{"formula": "ordinary As-As bond with an additional hydrogen atom close to the interface between an Al2O3 overlayer and As-terminated In0.5Ga0.5As(001)", "case": "depth 1.2 Å in In0.5Ga0.5As from interface 2, between its lower As-terminated (001) face and Al2O3", "xc": "HISS", "remark": "one site in one model; the passivant doesn't stay bonded at the defect; includes a wider rearrangement of the stack; the same calculation in HSE06 missed its lab check", "defect transition level (+1/-1) above EV of In0.5Ga0.5As [eV]": 0.77}